{"formula": "C10H4N2S2", "sg": "No. 2", "case": "at 4 GPa", "xc": "HSE06+D3(BJ)", "calculated energy band gap [eV]": 2.03}
{"formula": "Pb7SnSe8", "sg": "Fm-3m", "xc": "PBEsol0", "calculated energy band gap [eV]": 0.84}
{"formula": "PbFBr", "case": "two-dimensional (2D) nanosheet, with the lattice vectors of PbFI", "xc": "HSE03", "calculated energy band gap [eV]": 3.76}
{"formula": "MnFeRhGe", "sg": "No. 216", "case": "(111) in-plane biaxial strain of -2.4%, no out-of-plane cell relaxation", "xc": "hybrid DFT (HSE06)", "calculated energy band gap [eV]": 0.00}
{"formula": "Hf4NiP", "sg": "No. 124", "xc": "hybrid DFT (HSE06)", "calculated energy band gap [eV]": 0.00}
{"formula": "Fe3Si (triiron silicide)", "sg": "No. 225", "case": "-4.5% strain along the [111] axis, no transverse cell relaxation", "measured": "unstrained Fe3Si (Fm-3m): band gap = 0 eV (metallic, no gap)", "xc": "hybrid DFT (HSE06)", "calculated energy band gap [eV]": 0.00}
{"formula": "Zr2Ni4ZnAl", "sg": "No. 164", "xc": "DFT (LDA)", "calculated energy band gap [eV]": 0.00}
{"formula": "Pd2PtC2", "sg": "C2", "case": "on the lattice of Pd2PtB2", "xc": "hybrid DFT (HSE06)", "calculated energy band gap [eV]": 0.00}
{"formula": "HfSi6C3Ge4", "sg": "R3m", "xc": "DFT (r2SCAN)", "calculated energy band gap [eV]": 0.00}
{"formula": "MgCrH6", "sg": "R-3", "xc": "hybrid DFT (HSE06)", "calculated energy band gap [eV]": 0.00}
{"formula": "Ti5VAlC3", "sg": "R3m", "case": "-1% uniaxial strain along [0001]", "xc": "DFT (r2SCAN)", "calculated energy band gap [eV]": 0.00}
{"formula": "Sc3InN4", "sg": "Pm-3m", "case": "+2% biaxial strain in the (001) plane, other dimensions held", "xc": "PBE0", "calculated energy band gap [eV]": 2.14}
{"formula": "SnCl2F", "sg": "No. 139", "case": "at 2 GPa", "xc": "hybrid DFT (HSE06)", "calculated energy band gap [eV]": 1.95}
{"formula": "Ti4CoPt", "sg": "P4/mmm", "xc": "SOGGA", "calculated energy band gap [eV]": 0.00}
{"formula": "PbPdPt2O6", "sg": "No. 65", "xc": "DFT (PBEsol)", "calculated energy band gap [eV]": 0.00}
{"formula": "Ca4Cu8GaGeAs6", "sg": "No. 121", "xc": "DFT (r2SCAN)", "calculated energy band gap [eV]": 0.00}
{"formula": "C18H12CuS12", "sg": "P-1", "case": "-0.75% biaxial strain in the (010) plane", "xc": "r2SCAN+D3(BJ)", "calculated energy band gap [eV]": 0.00}
{"formula": "CaGa4O7", "sg": "No. 15", "xc": "hybrid DFT (HSE06)", "calculated energy band gap [eV]": 4.44}
{"formula": "SnZnTe2", "sg": "No. 186", "xc": "GW (G0W0@r2SCAN)", "calculated energy band gap [eV]": 0.66}
{"formula": "K2UO4 (potassium monouranate)", "sg": "No. 139", "case": "(100) plane strained biaxially by +2%", "xc": "optB86b-vdW", "calculated energy band gap [eV]": 2.01}
{"formula": "NbPt2S4Se2", "sg": "No. 12", "xc": "GFN1-xTB (tight binding)", "calculated energy band gap [eV]": 0.00}
{"formula": "Nb6WSi", "sg": "No. 200", "case": "with the lattice vectors of V6WSi", "xc": "DFT (PBEsol)", "calculated energy band gap [eV]": 0.00}
{"formula": "Rb2K2ZnP2", "sg": "No. 166", "case": "+1.2% strain applied along the [1-100] axis", "xc": "TASK", "calculated energy band gap [eV]": 2.85}
{"formula": "In3Ga4P4As3", "sg": "No. 160", "case": "(0001) plane strained biaxially by -4.5%", "xc": "r2SCAN-L", "calculated energy band gap [eV]": 0.34}